Simulation summary

## Ga2InP2As (Cm), neutral Ga vacancy, 30-atom cell
GGA-PBEsol results
average outward relaxation of the first-neighbor shell around the defect: -0.255 angstrom
maximum atomic displacement in the host lattice: 0.483 angstrom

## trigonal scandium indium aluminum nitride (ScInAlN₃) (P3m1), point defect In_Al⁰, 24-atom cell
GGA-PBEsol results
average outward relaxation of the first-neighbor shell around the defect: 0.105 angstrom
maximum atomic displacement in the host lattice: 0.109 angstrom